Relaxed structures from a DFT study of AlCl3 adsorbed on Al-terminated θ-CuAl2(001) precovered with 2.2 dmap per nm²

They can include metastable forms and reference structures, such as a clean host or a free molecule. Learned potentials proposed many of the starting structures, and made any amorphous part.

A slab (Al80C20Cu30H48N4O4), relaxed in rev-vdW-DF2 with the first 60 atoms held:
186
Lattice="13.5152 0 0 0 13.5152 0 0 0 27.5" pbc="T T F"
Al 2.275 0.068 6
Al 5.474 0.428 6
Al 13.447 2.275 6
Al 3.131 2.635 6
Al 7.681 2.771 6
Al 10.88 3.131 6
Al 5.338 4.978 6
Al 8.537 5.338 6
Al 13.087 5.474 6
Al 2.771 5.834 6
Al 10.744 7.681 6
Al 0.428 8.041 6
Al 4.978 8.177 6
Al 8.177 8.537 6
Al 2.635 10.384 6
Al 5.834 10.744 6
Al 10.384 10.88 6
Al 0.068 11.24 6
Al 8.041 13.087 6
Al 11.24 13.447 6
Cu 0 0 7.218
Cu 9.461 1.352 7.218
Cu 5.406 2.703 7.218
Cu 1.352 4.055 7.218
Cu 10.812 5.406 7.218
Cu 6.758 6.758 7.218
Cu 2.703 8.109 7.218
Cu 12.164 9.461 7.218
Cu 8.109 10.812 7.218
Cu 4.055 12.164 7.218
Al 3.987 0.924 8.435
Al 7.186 1.284 8.435
Al 11.736 1.419 8.435
Al 1.419 1.779 8.435
Al 9.393 3.627 8.435
Al 12.591 3.987 8.435
Al 3.627 4.122 8.435
Al 6.826 4.482 8.435
Al 1.284 6.33 8.435
Al 4.482 6.69 8.435
Al 9.033 6.826 8.435
Al 12.232 7.186 8.435
Al 6.69 9.033 8.435
Al 9.889 9.393 8.435
Al 0.924 9.529 8.435
Al 4.122 9.889 8.435
Al 12.096 11.736 8.435
Al 1.779 12.096 8.435
Al 6.33 12.232 8.435
Al 9.529 12.591 8.435
Cu 0 0 9.653
Cu 9.461 1.352 9.653
Cu 5.406 2.703 9.653
Cu 1.352 4.055 9.653
Cu 10.812 5.406 9.653
Cu 6.758 6.758 9.653
Cu 2.703 8.109 9.653
Cu 12.164 9.461 9.653
Cu 8.109 10.812 9.653
Cu 4.055 12.164 9.653
Al 2.298 0.17 10.691
Al 0.381 7.958 10.714
Al 4.999 8.206 10.749
Al 5.829 10.68 10.715
Al 5.543 0.412 10.801
Al 13.432 2.326 10.797
Al 3.143 2.733 10.848
Al 7.702 2.805 10.751
Al 10.905 3.133 10.79
Al 5.287 4.97 10.788
Al 8.537 5.337 10.799
Al 2.755 5.805 10.826
Al 10.695 7.692 10.767
Al 8.171 8.532 10.807
Al 2.595 10.389 10.824
Al 10.378 10.901 10.793
Al 0.075 11.247 10.824
Al 11.214 13.406 10.751
Al 13.061 5.395 10.855
Al 8.077 13.075 10.87
Cu 13.499 0.016 12.111
Cu 10.809 5.392 12.142
Cu 6.725 6.728 12.112
Cu 2.706 8.132 12.11
Cu 12.156 9.538 12.103
Cu 8.127 10.801 12.127
Cu 4.046 12.121 12.082
Cu 9.48 1.29 12.188
Cu 5.372 2.708 12.165
Cu 1.341 4.094 12.267
Al 4.424 6.59 12.84
Al 3.892 0.869 12.948
Al 11.801 1.591 12.861
Al 6.293 12.144 12.914
Al 7.202 1.328 13.029
Al 1.471 1.739 12.994
Al 9.325 3.616 13.027
Al 6.903 4.445 13.015
Al 1.144 6.464 13.004
Al 12.159 7.308 13.033
Al 9.877 9.311 13.03
Al 0.886 9.461 12.994
Al 4.295 9.821 12.992
Al 11.912 11.857 12.988
Al 1.796 12.163 12.953
Al 8.998 6.855 13.063
Al 6.762 8.979 13.15
Al 9.451 12.534 13.307
Al 3.534 3.706 13.525
Al 12.649 4.544 13.543
O 1.426 10.806 14.243
O 12.289 2.773 14.264
O 3.977 5.467 14.256
O 6.65 13.418 14.265
H 5.348 1.876 15.425
H 12.449 0.387 15.496
H 4.553 7.854 15.511
H 7.377 11.11 15.479
H 13.343 11.219 15.49
H 5.973 3.518 15.612
H 10.208 4.508 15.586
C 4.392 5.689 15.614
H 10.588 6.238 15.553
C 0.915 11.013 15.579
N 9.039 12.375 15.608
H 1.56 13.074 15.564
H 8.947 0.981 15.723
C 12.087 2.53 15.664
H 5.493 5.568 15.668
H 9.565 10.328 15.717
H 5.02 11.672 15.671
C 6.635 13.123 15.676
H 10.997 2.466 15.848
N 3.86 3.3 15.794
N 12.279 4.99 15.772
H 0.646 8.88 15.833
H 10.935 11.465 15.765
H 4.485 13.358 15.787
H 3.016 1.375 15.869
H 12.775 7.033 15.889
H 10.536 0.251 16.012
H 0.344 1.335 15.964
C 5.233 2.803 15.998
C 10.852 5.282 16.028
H 2.938 7.249 15.973
C 7.656 12.046 15.996
C 12.774 1.247 16.105
H 0.63 5.928 16.106
C 4.02 7.082 16.091
C 9.907 11.296 16.116
C 5.257 12.652 16.119
C 9.466 0.138 16.2
H 6.893 0.541 16.205
H 1.899 2.7 16.235
C 1.62 12.192 16.222
C 13.083 6.081 16.344
H 2.247 9.518 16.301
C 2.922 2.339 16.387
H 0.253 3.668 16.359
C 12.67 3.722 16.407
C 3.69 4.619 16.429
H 2.611 4.846 16.444
C 1.164 9.72 16.359
H 2.679 11.948 16.389
H 5.419 2.618 17.075
H 10.666 5.342 17.118
H 7.62 11.854 17.09
H 12.566 1.035 17.167
H 4.293 7.202 17.152
H 9.875 11.267 17.224
H 1.163 12.431 17.193
H 5.213 12.562 17.216
H 9.285 0.149 17.295
H 12.942 6.128 17.442
H 3.116 2.213 17.471
H 12.369 3.702 17.474
H 4.059 4.605 17.474
H 12.32 9.008 17.524
H 12.459 10.789 17.471
N 0.786 9.811 17.764
C 12.86 9.886 17.95
H 1.032 7.727 18.249
H 2.472 8.771 18.45
C 1.377 8.743 18.552
H 12.63 9.943 19.025
H 1.123 8.883 19.613
